{"compound": "Ca1 In2 O4", "space_group": "#227", "method": "SevenNet-l3i5+D3(BJ) (machine-learned potential)", "shear modulus (Hill average) [GPa]": 35.26, "Young's modulus (Hill average) [GPa]": 96.43, "elastic constant C11 [GPa]": 147.6, "elastic constant C12 [GPa]": 107.8, "elastic constant C44 [GPa]": 51.67, "Poisson's ratio (Hill average)": 0.367}
{"compound": "CrRh2", "space_group": "Immm", "method": "DFT (PBEsol)", "remark": "not the ground state; doubtful", "density of states within about 0.2 eV of the Fermi level [states/eV per atom]": 1.260, "mean Fermi velocity [10⁵ m/s]": 3.317, "shear modulus (Hill average) [GPa]": 138.6, "Young's modulus (Hill average) [GPa]": 358.7, "Poisson's ratio (Hill average)": 0.294, "longitudinal speed of sound in a polycrystal [km/s]": 6.534}
{"compound": "Li2BiIO6", "space_group": "Fm-3m", "method": "DFT (r2SCAN)", "mean electron mass [m_e]": 0.30}
{"compound": "ordered Cu₂CdSi₀.₅Ge₀.₅S₄", "space_group": "#6", "method": "PET-OMat-S (machine-learned potential)", "bulk modulus [GPa]": 70}
{"compound": "Ag1 Mg2 Ni1", "space_group": "#123", "method": "DFT (r2SCAN)", "resistivity from phonons at 300 K (in the basal plane) [μΩ cm]": 4.952, "resistivity from phonons at 300 K (along c) [μΩ cm]": 5.081, "electron-phonon coupling constant λ": 0.198, "electrons' mean free path at 300 K [nm]": 19.44}
{"compound": "hexagonal ZrO", "space_group": "#189", "system": "+1.8% shear strain between [0001] and [1-100]", "method": "hybrid DFT (HSE06)", "lowest optical phonon at the zone centre (negative if imaginary) [cm⁻¹]": 195.0}
{"compound": "B4 N1 P2 Sb1", "space_group": "#115", "method": "rev-vdW-DF2", "volume [Å³/atom]": 11.7}
{"compound": "Al3 B1 N3 Sb1", "space_group": "#156", "method": "DFT (r2SCAN)", "energy of formation [eV/atom]": -0.71}
{"compound": "D0c Pt₃Al", "method": "HSEsol+SOC", "volume [Å³/atom]": 14.3}
{"compound": "B2 VRu", "space_group": "#221", "system": "+1.5% uniaxial strain along [111]", "method": "HISS", "theoretical band gap [eV]": 0.00, "experiment": "unstrained VRu (CsCl type, Pm-3m): band gap = 0 eV (a metal, no gap)"}
{"compound": "ordered Ga₀.₅Al₀.₅P₀.₇₅Sb₀.₂₅", "space_group": "#160", "method": "rev-vdW-DF2", "volume [Å³/atom]": 23.0}
{"compound": "B2 AuMg", "system": "+0.75% biaxial strain in the (001) plane", "method": "hybrid DFT (HSE06)", "remark": "doubtful: the k-mesh, or the interpolation on it, may be too coarse; without LO-TO splitting", "top optical phonon [cm-1]": 194}